Computed values

compound, system, functional, remark, result
amorphous In-Ga oxide (In:Ga = 1:2), "O atom (bonded to 3 In and 1 Ga; 2.80 Å from the defect) at an O vacancy (charge 0; the missing O was bonded to 2 Ga; nearest metals Ga at 1.6 Å, Ga at 1.7 Å, Ga at 2.6 Å, In at 3.3 Å and In at 3.5 Å)", r2SCAN, not checked against measurements; a learned potential made the glass; with the core hole its sign may differ, initial-state ΔBE(O 1s) vs. the O mean in the defect-free film 0.61 eV; change in the atom's initial-state O 1s binding energy on introducing the defect 0.03 eV
"gallium zinc oxide (amorphous, 1 Ga per 2 Zn)", "O atom (bonded to 1 Ga and 2 Zn; to 4 Zn without the defect; 2.45 Å from the defect) at interstitial H (charge -1; as a hydroxyl; nearest metals Ga at 2.4 Å, Ga at 2.5 Å, Zn at 2.8 Å, Ga at 2.8 Å and Zn at 3.3 Å)", r2SCAN, "not checked against measurements; a learned potential made the glass; it may ionize in a larger cell; metals trap two of the electrons, and in HSE06 such forms are almost never as stable as charge +1; includes a lasting rearrangement of the glass; without the cell's charged background, about 0.2 eV higher per unit of positive charge; with the core hole its sign may differ", initial-state ΔBE(O 1s) vs. the O mean in the defect-free film -0.83 eV; change in the atom's initial-state O 1s binding energy on introducing the defect -0.68 eV
"indium gallium oxide (amorphous, 2 In per 1 Ga)", "O atom (bonded to 4 In; 2.85 Å from the defect) at an O vacancy (charge 0; the missing O was bonded to 2 In and 1 Ga; nearest metals In at 1.6 Å, Ga at 1.7 Å, In at 2.6 Å, In at 3.3 Å and In at 3.6 Å)", r2SCAN, not checked against measurements; a learned potential made the glass; with the core hole its sign may differ, initial-state ΔBE(O 1s) vs. the O mean in the defect-free film 0.69 eV; change in the atom's initial-state O 1s binding energy on introducing the defect 0.00 eV
"gallium zinc oxide (amorphous, 2 Ga per 1 Zn)", "O atom (bonded to 2 Ga and 1 Zn; 3.90 Å from the defect) at an O vacancy (charge 0; the missing O was bonded to 2 Ga and 1 Zn; nearest metals Ga at 1.5 Å, Ga at 1.6 Å, Zn at 2.4 Å, Zn at 3.1 Å and Ga at 3.2 Å)", r2SCAN, not checked against measurements; a learned potential made the glass; with the core hole its sign may differ, initial-state ΔBE(O 1s) vs. the O mean in the defect-free film -0.53 eV; change in the atom's initial-state O 1s binding energy on introducing the defect -0.01 eV
amorphous In-Ga-Zn oxide (In:Ga:Zn = 5:1:6), "O atom (neighbours Zn at 1.96 Å (which has 4 O), Zn at 2.02 Å (4 O), Zn at 2.08 Å (3 O), In at 2.26 Å (6 O); 2.35 Å from the defect) at an O vacancy (charge 0; the missing O was bonded to 4 Zn; nearest metals Zn at 1.6 Å, Zn at 1.6 Å, Zn at 1.7 Å, Zn at 2.1 Å and Ga at 3.5 Å)", r2SCAN, not checked against measurements; a learned potential made the glass; with the core hole its sign may differ, initial-state ΔBE(O 1s) vs. the O mean in the defect-free film 0.26 eV; change in the atom's initial-state O 1s binding energy on introducing the defect 0.39 eV
"indium zinc oxide (amorphous, 2 In per 1 Zn)", "O atom (bonded to 3 In and 1 Zn; 3.29 Å from the defect) at an O vacancy with one H 3.8 Å away (charge -1; as H on metal; the missing O was bonded to 3 In and 1 Zn; the metals nearest to the vacant site are Zn at 1.8 Å, In at 1.8 Å, In at 2.2 Å, Zn at 2.9 Å and In at 3.2 Å)", r2SCAN, "not checked against measurements; a learned potential made the glass; it may ionize in a larger cell; metals trap two of the electrons, and in HSE06 such forms are almost never as stable as charge +1; without the cell's charged background, about 0.2 eV higher per unit of positive charge; with the core hole its sign may differ", initial-state ΔBE(O 1s) vs. the O mean in the defect-free film 0.23 eV; change in the atom's initial-state O 1s binding energy on introducing the defect -0.04 eV
non-crystalline In–Ga–Zn oxide with [In]:[Ga]:[Zn] = 1:2:1, "O atom (neighbours Ga at 1.80 Å (which has 4 O), Ga at 1.89 Å (5 O), Ga at 1.97 Å (5 O)), defect-free quenched configuration #8", r2SCAN, not checked against measurements; a learned potential made the glass, initial-state ΔBE(O 1s) vs. the O mean in the defect-free film -0.05 eV
InGaZnO4 in the amorphous phase, "O atom (bonded to 1 In and 2 Ga; 2.86 Å from the defect) at an O vacancy with one H 2.3 Å away (charge -1; as H on metal; the missing O was bonded to 1 In and 2 Ga; the metals nearest to the vacant site are Ga at 1.5 Å, Zn at 1.6 Å, Zn at 2.3 Å, Ga at 2.5 Å and Ga at 3.0 Å)", r2SCAN, "not checked against measurements; a learned potential made the glass; metals trap two of the electrons, and in HSE06 such forms are almost never as stable as charge +1; without the cell's charged background, about 0.2 eV higher per unit of positive charge; with the core hole its sign may differ", initial-state ΔBE(O 1s) vs. the O mean in the defect-free film 0.40 eV; change in the atom's initial-state O 1s binding energy on introducing the defect -0.03 eV
non-crystalline In–Ga–Zn oxide with [In]:[Ga]:[Zn] = 2:1:3, "O atom (bonded to 2 In and 1 Ga; 2.89 Å from the defect) at interstitial H (charge -1; as H on metal; nearest metals Zn at 1.6 Å, In at 1.9 Å, Zn at 2.4 Å, Zn at 2.5 Å and Ga at 2.9 Å)", r2SCAN, "not checked against measurements; a learned potential made the glass; usually not the lowest form at this charge; without the cell's charged background, about 0.2 eV higher per unit of positive charge; with the core hole its sign may differ", initial-state ΔBE(O 1s) vs. the O mean in the defect-free film -0.27 eV; change in the atom's initial-state O 1s binding energy on introducing the defect 0.00 eV
"indium gallium oxide (amorphous, 1 In per 5 Ga)", "O atom (bonded to 1 In and 3 Ga; to 2 In and 2 Ga without the defect; 2.50 Å from the defect) at an O vacancy (charge +2; the missing O was bonded to 1 In and 2 Ga; nearest metals In at 2.3 Å, Ga at 2.5 Å, Ga at 2.9 Å, Ga at 3.1 Å and Ga at 3.3 Å)", r2SCAN, "not checked against measurements; a learned potential made the glass; includes a lasting rearrangement of the glass; without the cell's charged background, about 0.2 eV higher per unit of positive charge; with the core hole its sign may differ", initial-state ΔBE(O 1s) vs. the O mean in the defect-free film 0.34 eV; change in the atom's initial-state O 1s binding energy on introducing the defect -0.15 eV
amorphous Ga-Zn oxide (Ga:Zn = 5:1), "O atom (bonded to 2 Ga and 1 Zn; 2.42 Å from the defect) (the lower in shift of 2 such) at interstitial H (charge -1; as a hydroxyl; nearest metals Ga at 2.5 Å, Zn at 2.6 Å, Ga at 2.7 Å, Zn at 2.8 Å and Ga at 3.0 Å)", r2SCAN, "not checked against measurements; a learned potential made the glass; metals trap two of the electrons; without the cell's charged background, about 0.2 eV higher per unit of positive charge; with the core hole its sign may differ", initial-state ΔBE(O 1s) vs. the O mean in the defect-free film -0.32 eV; change in the atom's initial-state O 1s binding energy on introducing the defect -0.15 eV
non-crystalline In–Ga–Zn oxide with [In]:[Ga]:[Zn] = 3:1:1, "O atom (bonded to 4 In; 3.84 Å from the defect) at an O vacancy (charge 0; the missing O was bonded to 2 In and 2 Zn; nearest metals In at 1.6 Å, In at 1.8 Å, Zn at 2.3 Å, Zn at 2.5 Å and Zn at 3.2 Å)", r2SCAN, not checked against measurements; a learned potential made the glass; includes a lasting rearrangement of the glass; with the core hole its sign may differ, initial-state ΔBE(O 1s) vs. the O mean in the defect-free film 0.24 eV; change in the atom's initial-state O 1s binding energy on introducing the defect -0.16 eV
non-crystalline In–Ga–Zn oxide with [In]:[Ga]:[Zn] = 5:1:3, "O atom (bonded to 3 In; 3.74 Å from the defect) at interstitial H (charge -1; as a hydroxyl; nearest metals In at 2.3 Å, Zn at 2.5 Å, In at 2.5 Å, In at 2.7 Å and Zn at 3.0 Å)", r2SCAN, "not checked against measurements; a learned potential made the glass; metals trap two of the electrons, and in HSE06 such forms are almost never as stable as charge +1; includes a lasting rearrangement of the glass; without the cell's charged background, about 0.2 eV higher per unit of positive charge; with the core hole its sign may differ", initial-state ΔBE(O 1s) vs. the O mean in the defect-free film -0.20 eV; change in the atom's initial-state O 1s binding energy on introducing the defect -0.04 eV
amorphous In-Ga-Zn oxide (In:Ga:Zn = 1:3:2), "O atom (bonded to 2 Ga and 2 Zn; to 1 Ga and 3 Zn without the defect; 1.65 Å from the defect) at an O vacancy with one H 3.9 Å away (charge -1; as H on metal; the missing O was bonded to 1 Ga and 3 Zn; the metals nearest to the vacant site are Ga at 1.6 Å, Zn at 1.6 Å, Ga at 2.0 Å, Ga at 3.2 Å and Ga at 3.3 Å)", r2SCAN, "not checked against measurements; a learned potential made the glass; it may ionize in a larger cell; metals trap two of the electrons, and in HSE06 such forms are almost never as stable as charge +1; without the cell's charged background, about 0.2 eV higher per unit of positive charge; with the core hole its sign may differ", initial-state ΔBE(O 1s) vs. the O mean in the defect-free film -0.58 eV; change in the atom's initial-state O 1s binding energy on introducing the defect -0.10 eV
Ga2O3 in the amorphous phase, "O atom (bonded to 3 Ga; 3.94 Å from the defect) at interstitial H (charge -1; as a hydroxyl; nearest metals Ga at 2.4 Å, Ga at 2.6 Å, Ga at 3.0 Å, Ga at 3.4 Å and Ga at 3.4 Å)", r2SCAN, "not checked against measurements; a learned potential made the glass; metals trap two of the electrons; includes a lasting rearrangement of the glass; without the cell's charged background, about 0.2 eV higher per unit of positive charge; with the core hole its sign may differ", initial-state ΔBE(O 1s) vs. the O mean in the defect-free film 0.60 eV; change in the atom's initial-state O 1s binding energy on introducing the defect 0.21 eV
amorphous In-Zn oxide (In:Zn = 1:1), "O atom (bonded to 2 In and 2 Zn; 1.60 Å from the defect) at an O vacancy holding two H (charge +2; as one H on metal and a hydroxyl; the missing O was bonded to 3 In and 1 Zn; nearest metals Zn at 1.8 Å, In at 2.2 Å, In at 2.3 Å, In at 2.8 Å and In at 3.0 Å)", r2SCAN, "not checked against measurements; a learned potential made the glass; without the cell's charged background, about 0.2 eV higher per unit of positive charge; with the core hole its sign may differ", initial-state ΔBE(O 1s) vs. the O mean in the defect-free film 0.18 eV; change in the atom's initial-state O 1s binding energy on introducing the defect 0.29 eV